According to ωB97M-V//PBE0-D3(BJ), the gas-phase reaction Cu(OiPr) → CuH + Me2CO (remark: not checked against measurements) has a ΔH‡_298K for a single step of 95.4 kJ mol⁻¹, a ΔG^‡ for one step at 298 K, 1 bar of 97 kJ mol⁻¹, a ΔG^‡ for one step at 500 K, 1 bar of 98 kJ mol⁻¹ and a ΔG^‡ for one step at 700 K, 1 bar of 98 kJ mol⁻¹.